{"compound": "hexagonal InMnO3", "space_group": "No. 194", "system": "neutral oxygen vacancy (V(O)) (4-fold site), 30 atoms per supercell, pure elements as reference", "method": "DFT (PBEsol)", "remark": "not the ground state", "formation energy [eV]": 4.3}
{"compound": "orthorhombic Cd2ZnSeSTe", "space_group": "No. 25", "system": "neutral zinc antisite on the cadmium site (Zn(Cd)) (site 1 of 4), 24 atoms per supercell, pure elements as reference", "method": "DFT (PBE)", "formation energy [eV]": -0.1}
{"compound": "hexagonal TaMoS2Se2", "space_group": "No. 187", "system": "neutral selenium antisite on the tantalum site (Se(Ta)), 24 atoms per supercell, pure elements as reference", "method": "LAK", "remark": "doubtful: it includes the strain energy of another functional's geometry", "formation energy [eV]": 5.6}
{"compound": "ilmenite-type MgTiO3", "system": "neutral titanium antisite on the magnesium site (Ti(Mg)), 40 atoms per supercell, pure elements as reference", "method": "SevenNet-l3i5+D3(BJ) (machine-learned potential)", "formation energy [eV]": 0.7}
{"compound": "fluorite SrF2", "space_group": "Fm-3m", "system": "neutral F vacancy, 24-atom cell, F-rich", "method": "DFT (PBEsol)", "remark": "doubtful: it includes the strain energy of another functional's geometry", "formation energy [eV]": 6.6}
{"compound": "HfWN2", "space_group": "P-6m2", "system": "neutral N vacancy, 36-atom cell, from the pure elements", "method": "DFT (PBE)", "formation energy [eV]": 3.3}
{"compound": "trigonal InAl3N4", "space_group": "No. 156", "system": "neutral oxygen at an interstitial site (O(i)), 32 atoms per supercell, pure elements as reference", "method": "MACE-MPA-0 (machine-learned potential)", "formation energy [eV]": 0.6}
{"compound": "epsilon-HfH2", "system": "neutral hydrogen vacancy (V(H)), in the hydrogen-rich limit, using a cell of 24 atoms", "method": "r2SCAN meta-GGA", "formation energy [eV]": 0.6}
{"compound": "In2GaAlP4", "space_group": "R3m", "system": "neutral Al-on-In antisite (site 2 of 2), 32-atom cell, from the pure elements", "method": "AM05", "remark": "doubtful: it includes the strain energy of another functional's geometry", "formation energy [eV]": -0.8}
{"compound": "WTiS2Te2", "space_group": "P-6m2", "system": "neutral S-on-W antisite, 24-atom cell, from the pure elements", "method": "SevenNet-l3i5 (machine-learned potential)", "remark": "doubtful: it includes the strain energy of another functional's geometry", "formation energy [eV]": 1.7}
{"compound": "tetragonal Rb2Hf2O5", "space_group": "No. 123", "system": "neutral oxygen vacancy (V(O)) (4-fold site), 36 atoms per supercell, pure elements as reference", "method": "SevenNet-0+D3(BJ) (machine-learned potential)", "formation energy [eV]": 5.5}
{"compound": "ZnSnP2", "space_group": "P-4m2", "system": "neutral Zn-on-Sn antisite, 32-atom cell, from the pure elements", "method": "DFT (PBEsol)", "remark": "doubtful: it includes the strain energy of another functional's geometry", "formation energy [eV]": 1.3}
{"compound": "Ga5Al3N8", "space_group": "P3m1", "system": "neutral Ga vacancy (site 5 of 5), 48-atom cell, from the pure elements", "method": "DFT (PBEsol)", "remark": "doubtful: it includes the strain energy of another functional's geometry", "formation energy [eV]": 7.8}
{"compound": "Sn5Si7", "space_group": "P1", "system": "neutral Si vacancy (site 5 of 7), 24-atom cell, Sn-rich", "method": "revPBE", "remark": "doubtful: it includes the strain energy of another functional's geometry", "formation energy [eV]": 1.5}
{"compound": "ScNi2Si2", "space_group": "I4/mmm", "system": "neutral Sc vacancy, 25-atom cell, from the pure elements", "method": "MACE-MPA-0 (machine-learned potential)", "formation energy [eV]": 3.8}
{"compound": "A15 Nb3Ge", "system": "neutral niobium vacancy (V(Nb)), in the germanium-rich limit, using a cell of 32 atoms", "method": "DFT (PBEsol)", "formation energy [eV]": 1.5}
{"compound": "monoclinic Hf2Zr3N5", "space_group": "No. 12", "system": "neutral nitrogen vacancy (V(N)) (next to 6 Hf), 30 atoms per supercell, pure elements as reference", "method": "r2SCAN meta-GGA", "remark": "doubtful: it includes the strain energy of another functional's geometry", "formation energy [eV]": 3.6}
{"compound": "rhombohedral MgZnSi2O6", "space_group": "No. 146", "system": "neutral oxygen vacancy (V(O)) (next to 2 Si and 1 Zn), 40 atoms per supercell, pure elements as reference", "method": "MACE-MPA-0+D3(BJ) (machine-learned potential)", "formation energy [eV]": 6.5}
{"compound": "alumotantite (AlTaO4)", "system": "neutral hydrogen at an interstitial site (H(i)), 48 atoms per supercell, pure elements as reference", "method": "DFT (PBE)", "remark": "doubtful: it includes the strain energy of another functional's geometry", "formation energy [eV]": 1.5}
{"compound": "SnMoS4", "space_group": "P-6m2", "system": "neutral Sn interstitial, 24-atom cell, from the pure elements", "method": "DFT-LDA", "formation energy [eV]": 1.0}
{"compound": "Sc2In2GaN5", "space_group": "R3m", "system": "neutral Ga-on-In antisite (site 2 of 2), 30-atom cell, from the pure elements", "method": "DFT (PBE)", "remark": "doubtful: it includes the strain energy of another functional's geometry", "formation energy [eV]": -0.8}
{"compound": "rhombohedral TiHfCN", "space_group": "No. 160", "system": "neutral titanium vacancy (V(Ti)), 28 atoms per supercell, pure elements as reference", "method": "PET-MAD-S 1.6 (machine-learned potential)", "formation energy [eV]": 5.8}
{"compound": "cubic LuH2", "system": "neutral hydrogen interstitial (H(i)), in the hydrogen-rich limit, using a cell of 24 atoms", "method": "r2SCAN meta-GGA", "formation energy [eV]": -0.2}
{"compound": "cubic ZnCd3Te4", "space_group": "No. 215", "system": "neutral cadmium antisite on the zinc site (Cd(Zn)), 32 atoms per supercell, pure elements as reference", "method": "PBE+D3", "remark": "doubtful: it includes the strain energy of another functional's geometry", "formation energy [eV]": 0.1}
{"compound": "hexagonal Ta3NbSe8", "space_group": "No. 187", "system": "neutral tantalum vacancy (V(Ta)) (site 2 of 2), 36 atoms per supercell, pure elements as reference", "method": "PBE+D3(BJ)", "formation energy [eV]": 4.3}
{"compound": "monoclinic Sc3Zn2InO8", "space_group": "No. 8", "system": "neutral zinc vacancy (V(Zn)) (site 1 of 2), 28 atoms per supercell, pure elements as reference", "method": "DFT (PBEsol)", "formation energy [eV]": 5.9}
{"compound": "rhombohedral LiNO3", "space_group": "No. 167", "system": "neutral nitrogen vacancy (V(N)), 40 atoms per supercell, pure elements as reference", "method": "DFT (PBEsol)", "formation energy [eV]": 3.0}
{"compound": "NbVMo2S8", "space_group": "P-6m2", "system": "neutral V interstitial, 36-atom cell, from the pure elements", "method": "rVV10", "formation energy [eV]": -0.9}
{"compound": "niggliite (PtSn)", "system": "neutral tin vacancy (V(Sn)), in the tin-rich limit, using a cell of 32 atoms", "method": "DFT (PBEsol)", "formation energy [eV]": 2.7}
{"compound": "monoclinic Hf3ZrO8", "space_group": "No. 10", "system": "neutral zirconium antisite on the hafnium site (Zr(Hf)) (site 2 of 2), 24 atoms per supercell, pure elements as reference", "method": "r2SCAN meta-GGA", "remark": "doubtful: it includes the strain energy of another functional's geometry", "formation energy [eV]": 0.4}
{"compound": "BiSc3Se2Te3S", "system": "neutral tellurium vacancy (V(Te)) (next to 3 Sc) in a sheet, 20 atoms per supercell, pure elements as reference", "method": "DFT (PBE)", "formation energy [eV]": 2.6}
{"compound": "orthorhombic Li3PS2Se2", "space_group": "No. 42", "system": "neutral sulfur antisite on the selenium site (S(Se)), 32 atoms per supercell, pure elements as reference", "method": "rev-vdW-DF2", "remark": "doubtful: it includes the strain energy of another functional's geometry", "formation energy [eV]": -0.6}